a-InGaZnO4 obtained at a quenching rate of 3 K ps⁻¹, O atom (neighbours Ga at 1.80 Å (which has 4 O), Zn at 1.93 Å (4 O), In at 2.21 Å (6 O)), defect-free quenched model 2 in its rearranged, lower-energy state, convolved with a 1 eV broadening function, energy axis calibrated on the observed ZnO peak by r2SCAN with a full core hole (remark: not checked against measurements; a learned potential made the glass) → σ_peak (O K-edge absorption, 1st of 3 peaks) 1.08 Mb, oxygen K-edge photoabsorption cross section at peak 2 of 3 0.75 Mb, σ_abs at the 3rd of 3 O K-edge peaks 0.46 Mb